Calculated properties

V_O–N complex (2 N in place of 2 O next to the vacancy) near the a-SiO<sub>2</sub>/a-InGaZnO<sub>4</sub> interface in model 2, 0.5 angstroms inside the InGaZnO<sub>4</sub> (amorphous) from interface 2
functional: HSE06
remark: one site in one model; a metastable level; involves a charge at which two N have bonded as N2 or its anion; a nearby site is lower; a lower state of another sort isn't counted; the defect moves or rebonds away from this site; includes a wider rearrangement of the stack; an unsure charge correction; this method missed its lab check
ε(+4/+3) − E<sub>VBM</sub>, a-InGaZnO<sub>4</sub>: 1.48 eV

N_O point defect close to the interface of amorphous Al<sub>2</sub>O<sub>3</sub> on amorphous InGaZnO<sub>4</sub>, at a depth of 0.6 Å in amorphous InGaZnO<sub>4</sub> from interface 2, with 1 Al, 1 Ga and 1 In nearest neighbors
functional: HSE06
remark: one site in one model; a metastable level; the glass itself may hold the carrier; includes a wider rearrangement of the stack; not converged with the cell's size; an unsure charge correction; this method missed its lab check
ε(+3/+2) − E<sub>VBM</sub>, a-InGaZnO<sub>4</sub>: 1.63 eV
(+3/+2) charge transition level below the CBM of amorphous InGaZnO<sub>4</sub>: 1.00 eV
ε(+3/+2) − E<sub>VBM</sub>, a-Al<sub>2</sub>O<sub>3</sub>: 1.50 eV
(+3/+2) charge transition level below the CBM of amorphous Al<sub>2</sub>O<sub>3</sub>: 3.94 eV
ε(+2/+1) − E<sub>VBM</sub>, a-InGaZnO<sub>4</sub>: 0.77 eV
(+2/+1) charge transition level below the CBM of amorphous InGaZnO<sub>4</sub>: 1.85 eV